DFT results

Crystal, System, Method, Remark, "ΔE vs. bulk rutile (P42/mnm) and free NH₃, H₂O, 0 K [meV per cation]", "E_bulk(parent crystal) − E_bulk(rutile, P42/mnm) [meV per cation]"
"substrate-free ultrathin film of anatase-type TiO₂ (parent space group I41/amd, (100) orientation, 8 cation layers)", "2×1 cell, with 2 × (3 O replaced by 2 N) on each face per 72 Å² cell", one-shot HSE06 on r²SCAN+rVV10 orbitals and geometries, not checked against measurements; these methods wrongly put other TiO2 phases below rutile, 661.5, -90.5